Calculated properties

CrWN2 (Amm2, no. 38); r2SCAN meta-GGA; shear modulus 125.7 GPa; Young's modulus 327 GPa
Er2AlSi2 (Immm, no. 71); r2SCAN meta-GGA; density 7.06 g/cm³; energy above competing phases -6 meV/atom; states at Fermi level 0.43 per eV per atom
BeSbF5 (P4/n); r2SCAN+rVV10; volume 14.4 Å³/atom
ThRuTe (F-43m, no. 216); r2SCAN meta-GGA; formation energy -0.84 eV/atom
half-Heusler LiAlSi; DFT (PBE); density 1.95 g/cm³; energy above competing phases 138 meV/atom; cohesive energy 3.28 eV/atom
Sr2CoH5 (I4mm, no. 107), start: HSE06; GW (G0W0 from HSE06); calculated band gap 1.52 eV
alpha-GeTe; r2SCAN+D4; calculated band gap 0.57 eV; vs expt.: optical gap = 0.8 eV (crystalline, approximate absorption edge, probably Burstein-shifted above the true gap)
Ag2O3 (Fdd2); DFT (PBE); density 6.61 g/cm³; energy above competing phases 106 meV/atom; cohesive energy 2.86 eV/atom; vs expt.: density = 7.084 g/cm³
NaMnWBr6 (P312); r2SCAN+U; largest atomic moment 4.58 μB; magnetisation 0.00 T; lead of parallel spins over the best other order -1 meV per magnetic atom
Na5BiUO8 (Pmmm); r2SCAN meta-GGA; density 5.29 g/cm³; energy above competing phases 51 meV/atom; cohesive energy 4.47 eV/atom
LiB (R-3m, no. 166); HSE06 hybrid DFT; calculated band gap 0.00 eV
Gd2Cu9Al8 (R-3m, no. 166); r2SCAN meta-GGA; formation energy -0.37 eV/atom
Mn3Pd2F10 (P42/mnm); r2SCAN+U fit to orders; magnon bandwidth by the fit to orders 84 meV; Curie-Weiss temperature by the fit to orders -220 K; magnon speed by the fit to orders 3.8 km/s; mean-field Néel temperature by the fit to orders 311 K
BeSnF4 (P2_1/m, no. 11); HSE06+D3; net magnetic moment 0.00 μB/atom
V3Ni2Si (Fd-3m, no. 227), double counting: fixed, kelvin: 600; PBEsol+DMFT at 600 K with a fixed double counting; magnetic ions' share of the states at the poorer edge of the gap by DMFT, taken as 0 if there is no gap or a wide band sets it 0.0 %
HfNi3 (Pm-3m, no. 221); r2SCAN meta-GGA; density 11.67 g/cm³; energy above competing phases 34 meV/atom; cohesive energy 5.55 eV/atom; states at Fermi level 0.15 per eV per atom
K2NaCuCl6 (Fm-3m); r2SCAN+rVV10; magnetisation 0.00 T
Cr2O3(AsO4) (P-1, no. 2); r2SCAN+U; calculated least direct gap 1.91 eV
Y3Ni11B4 (P6/mmm, no. 191); r2SCAN meta-GGA; net magnetic moment 0.00 μB/atom
Pb4SnTe5 (I4/mmm); r2SCAN with spin-orbit coupling; inversion energy by r2SCAN (negative if inverted) -0.03 eV
BaLu2S2I4 (C2/m, no. 12); DFT (PBE); net magnetic moment 0.00 μB/atom
cubic perovskite RbCuF3; r2SCAN meta-GGA; net magnetic moment 0.20 μB/atom
PtRh2O4 (Pmmn, no. 59); r2SCAN meta-GGA; largest atomic moment 0.29 μB; magnetisation 0.00 T; size of the spin polarisation at Fermi level 0.0 %; lead of parallel spins over the best other order -8 meV per magnetic atom
AgRuF8 (P4/nmm, no. 129); DFT (PBE); largest atomic moment 1.10 μB; magnetisation 0.12 T; size of the spin polarisation at Fermi level 90 %; lead of parallel spins over the best other order 0.0 meV per magnetic atom
CsCuF4 (I4/mcm, no. 140); r2SCAN meta-GGA; volume 19.6 Å³/atom
Y2HgO4 (Fd-3m, no. 227); DFT (PBE); net magnetic moment 0.00 μB/atom
WMoNi2Ir2 (Pmma); r2SCAN meta-GGA; volume 13.4 Å³/atom
Ti3Ni4 (P-6m2, no. 187); r2SCAN meta-GGA; density 7.04 g/cm³; energy above competing phases 162 meV/atom; cohesive energy 4.92 eV/atom; states at Fermi level 0.86 per eV per atom
Ag9FeO10 (C2/m, no. 12); r2SCAN+U; density 7.56 g/cm³; energy above competing phases 46 meV/atom; states at Fermi level 0.13 per eV per atom
KCuSe (P63/mmc); r2SCAN meta-GGA; density 4.18 g/cm³; energy above competing phases 13 meV/atom; cohesive energy 3.23 eV/atom
CuBe3 (P6_3/mmc, no. 194); DFT (PBE); net magnetic moment 0.00 μB/atom
VPtP (Pnma, no. 62); DFT (PBE); formation energy -0.55 eV/atom